Calculated properties

Within HSE12s+SOC, Nb2V2B3 (C2/m) is found to have a near-Fermi-level density of states (DOS, window half-width ≈ 0.2 eV) of 0.279 states/eV per atom.

Within LDA, Y<sub>2</sub>Mn<sub>3</sub>CoSi<sub>4</sub> (No. 115) is found to have a near-Fermi-level density of states (DOS, window half-width ≈ 0.2 eV) of 0.784 states/eV per atom, a spin polarization near E<sub>F</sub> of -41.00 % and a largest local magnetic moment (spin contribution) of 1.855 μB.

Within HSEsol, ScRh<sub>4</sub>In<sub>3</sub> (No. 166) (+6.75% shear deformation between [1-100] and [0001]) (remark: doubtful: the average over energy may be far from the value at the Fermi level itself, and can even change the other way) is found to have a near-Fermi-level density of states (DOS, window half-width ≈ 0.2 eV) of 0.340 states/eV per atom.

Within PBEsol, GeSnO2Br2 (P4mm) is found to have a near-Fermi-level density of states (DOS, window half-width ≈ 0.2 eV) of 0.509 states/eV per atom.

WRu<sub>2</sub>Ni<sub>3</sub>Al<sub>4</sub> (No. 99) (+2% uniaxial strain parallel to [110]) was studied in r2SCAN, where its near-Fermi-level density of states (DOS, window half-width ≈ 0.2 eV) equals 0.600 states/eV per atom and its uniaxial stress (+ tensile, − compressive) equals 4.898 GPa.

ScIrCoGe (No. 216) (5 GPa) was studied in r2SCAN, where its near-Fermi-level density of states (DOS, window half-width ≈ 0.2 eV) equals 0.284 states/eV per atom, its avg. Fermi velocity v<sub>F</sub> equals 5.289 10⁵ m/s, its spin polarization near E<sub>F</sub> equals 83.29 % and its largest local magnetic moment (spin contribution) equals 1.269 μB.

TiVFeCo (No. 216) was studied in r2SCAN, where its near-Fermi-level density of states (DOS, window half-width ≈ 0.2 eV) equals 0.764 states/eV per atom, its avg. Fermi velocity v<sub>F</sub> equals 2.704 10⁵ m/s, its spin polarization near E<sub>F</sub> equals 60.95 % and its largest local magnetic moment (spin contribution) equals 1.596 μB.

Within r2SCAN, MgNi4Zn3 (P4/mmm) is found to have a near-Fermi-level density of states (DOS, window half-width ≈ 0.2 eV) of 0.268 states/eV per atom, an arithmetic mean of the Voigt and Reuss shear moduli of 66.95 GPa, a Young's modulus (Voigt–Reuss–Hill average) of 174.4 GPa, a single-crystal elastic constant C11 of 230.4 GPa, a single-crystal elastic constant C12 of 81.41 GPa and a single-crystal elastic constant C13 of 132.6 GPa.

Within v2-sregTM, Ta2ReS4Se2 (P3m1) is found to have a near-Fermi-level density of states (DOS, window half-width ≈ 0.2 eV) of 0.723 states/eV per atom, a spin polarization near E<sub>F</sub> of 11.92 % and a largest local magnetic moment (spin contribution) of 0.523 μB.

Within HISS, ZrTa2Ti3Sn3 (Amm2) (on the lattice of Hf2ZrTi3Sn3) is found to have a near-Fermi-level density of states (DOS, window half-width ≈ 0.2 eV) of 0.343 states/eV per atom.

Within AM05, ScAuSn (No. 189) is found to have a near-Fermi-level density of states (DOS, window half-width ≈ 0.2 eV) of 0.565 states/eV per atom.

Within BLYP, TiFe3Cd2 (P4/mmm) (on the lattice of TiFe3Al2) is found to have a near-Fermi-level density of states (DOS, window half-width ≈ 0.2 eV) of 0.820 states/eV per atom, a spin polarization near E<sub>F</sub> of -43.38 % and a largest local magnetic moment (spin contribution) of 1.937 μB.

Within WC, Pt<sub>4</sub>Ni<sub>4</sub>Ga (No. 139) is found to have a near-Fermi-level density of states (DOS, window half-width ≈ 0.2 eV) of 1.215 states/eV per atom, a spin polarization near E<sub>F</sub> of -19.09 % and a largest local magnetic moment (spin contribution) of 0.347 μB.

Within r2SCAN, Mn<sub>2</sub>RuAuSb<sub>2</sub> (No. 115) (+3% uniaxial strain parallel to [110]) is found to have a near-Fermi-level density of states (DOS, window half-width ≈ 0.2 eV) of 0.523 states/eV per atom, a spin polarization near E<sub>F</sub> of 16.57 %, a largest local magnetic moment (spin contribution) of 4.065 μB, an E(ε) − E(0) of 3.244 meV per atom and a uniaxial stress (+ tensile, − compressive) of 1.726 GPa.

Within r2SCAN, Sn3Ge2 (Imm2) (-0.5% uniaxial strain along [001]) is found to have a near-Fermi-level density of states (DOS, window half-width ≈ 0.2 eV) of 0.056 states/eV per atom, an E(ε) − E(0) of 0.159 meV per atom and a uniaxial stress (+ tensile, − compressive) of -0.294 GPa.

Within r2SCAN, BaSrMgLaTe<sub>4</sub> (No. 10) is found to have a near-Fermi-level density of states (DOS, window half-width ≈ 0.2 eV) of 0.374 states/eV per atom, an arithmetic mean of the Voigt and Reuss shear moduli of 21.64 GPa, a Young's modulus (Voigt–Reuss–Hill average) of 55.25 GPa, a ν<sub>VRH</sub> of 0.277, a longitudinal sound speed in the polycrystalline material of 3.632 km s⁻¹ and a transverse sound velocity v<sub>t</sub> of the polycrystalline aggregate of 2.018 km s⁻¹.

Within HISS, YbPd3B (Pm-3m) is found to have a near-Fermi-level density of states (DOS, window half-width ≈ 0.2 eV) of 0.594 states/eV per atom.

TiB<sub>2</sub> (No. 191) (in the unit cell of CrB<sub>2</sub>) was studied in WC, where its near-Fermi-level density of states (DOS, window half-width ≈ 0.2 eV) equals 0.115 states/eV per atom.

Within MS-B86bl, NiCo3Al4 (P4/mmm) is found to have a near-Fermi-level density of states (DOS, window half-width ≈ 0.2 eV) of 0.538 states/eV per atom.

Ba<sub>2</sub>Ag<sub>4</sub>InSi<sub>3</sub> (No. 115) was studied in r2SCAN, where its near-Fermi-level density of states (DOS, window half-width ≈ 0.2 eV) equals 0.462 states/eV per atom.

Sc4SnSe3 (Cmmm) (-2.25% biaxial strain in the (010) plane, other dimensions held) was studied in r²SCAN+SOC, where its near-Fermi-level density of states (DOS, window half-width ≈ 0.2 eV) equals 0.428 states/eV per atom.

When Mn3B4 (Immm) at ambient pressure is measured, the ordered moment is 2.92 μB (powder, for Mn, Mn at 2(c) site, neutron diffraction). Mn<sub>3</sub>B<sub>4</sub> (No. 71) (16 GPa) was studied in PBEsol, where its near-Fermi-level density of states (DOS, window half-width ≈ 0.2 eV) equals 0.619 states/eV per atom, its spin polarization near E<sub>F</sub> equals 16.35 % and its largest local magnetic moment (spin contribution) equals 1.443 μB.

Ni<sub>3</sub>Sb (No. 194) was studied in PBEsol+SOC, where its near-Fermi-level density of states (DOS, window half-width ≈ 0.2 eV) equals 0.762 states/eV per atom.

TiTe<sub>3</sub> (No. 123) was studied in LDA, where its near-Fermi-level density of states (DOS, window half-width ≈ 0.2 eV) equals 1.123 states/eV per atom, its spin polarization near E<sub>F</sub> equals 55.27 % and its largest local magnetic moment (spin contribution) equals 1.191 μB.

Within r2SCAN, VSe (No. 194) (remark: not the ground state; doubtful: the average over energy may be far from the value at the Fermi level itself, and can even change the other way) is found to have a near-Fermi-level density of states (DOS, window half-width ≈ 0.2 eV) of 0.089 states/eV per atom.

Within r2SCAN, MnFe<sub>5</sub>PtCo (No. 38) (2.5 GPa) is found to have a near-Fermi-level density of states (DOS, window half-width ≈ 0.2 eV) of 0.400 states/eV per atom, a spin polarization near E<sub>F</sub> of -25.39 % and a largest local magnetic moment (spin contribution) of 3.224 μB.

BaCu2Si (Pmmn) (on the lattice of BaNi2Si) was studied in PBEsol, where its near-Fermi-level density of states (DOS, window half-width ≈ 0.2 eV) equals 0.465 states/eV per atom.

Ti<sub>2</sub>ZrRuN<sub>4</sub> (No. 187) (in the unit cell of Ti<sub>2</sub>MoRuN<sub>4</sub>) was studied in HISS, where its near-Fermi-level density of states (DOS, window half-width ≈ 0.2 eV) equals 0.563 states/eV per atom.

L12 VRh<sub>3</sub> was studied in r2SCAN, where its near-Fermi-level density of states (DOS, window half-width ≈ 0.2 eV) equals 0.553 states/eV per atom, its avg. Fermi velocity v<sub>F</sub> equals 5.120 10⁵ m/s, its arithmetic mean of the Voigt and Reuss shear moduli equals 169.1 GPa, its Young's modulus (Voigt–Reuss–Hill average) equals 422.2 GPa, its single-crystal elastic constant C11 equals 441.0 GPa and its single-crystal elastic constant C12 equals 198.7 GPa.

Within r2SCAN, Sc<sub>2</sub>InN (No. 166) (-1% uniaxial strain parallel to [0001]) is found to have a near-Fermi-level density of states (DOS, window half-width ≈ 0.2 eV) of 0.494 states/eV per atom, an avg. Fermi velocity v<sub>F</sub> of 4.738 10⁵ m/s, an E(ε) − E(0) of 1.211 meV per atom and a uniaxial stress (+ tensile, − compressive) of -2.015 GPa.

As measured, NbO2 (tetragonal, I41/a) has a shear modulus of 97.19 GPa (296 K, Hill average from single-crystal constants, ultrasonic pulse), a Poisson's ratio of 0.318 (298 K, Hill average from single-crystal constants, ultrasonic pulse) and a longitudinal speed of sound of 7.832 km/s (296 K, Hill average from single-crystal constants, ultrasonic pulse). Within PBEsol, NbO2 (I41/amd) is found to have a near-Fermi-level density of states (DOS, window half-width ≈ 0.2 eV) of 0.248 states/eV per atom, an arithmetic mean of the Voigt and Reuss shear moduli of 103.4 GPa, a Young's modulus (Voigt–Reuss–Hill average) of 264.7 GPa, a total energy with respect to the I41/a structure of 19.05 meV per atom, a ν<sub>VRH</sub> of 0.280 and a longitudinal sound speed in the polycrystalline material of 7.547 km s⁻¹.

Within PBEsol, Rh4InAl3 (P4/mmm) is found to have a near-Fermi-level density of states (DOS, window half-width ≈ 0.2 eV) of 0.324 states/eV per atom.